When rock-salt TaC in Fm-3m (at 12 GPa) is calculated with CHGNet 0.3.0 (machine-learned potential) (remark: without LO-TO splitting), the highest Γ-point phonon frequency is 259 1/cm.
We ran PET-OMAD-S (machine-learned potential) on ZrSiC2 in #156 (remark: without LO-TO splitting) and found that its highest Γ-point phonon frequency is 763 1/cm.
When L21 ScCu2In is calculated with PBEsol (remark: without LO-TO splitting), the highest Γ-point phonon frequency is 237 1/cm.
We ran PBEsol on hcp Ag in P63/mmc (+3% uniaxial strain along [1-100], other dimensions held) (remark: without LO-TO splitting) and found that its highest Γ-point phonon frequency is 169 1/cm.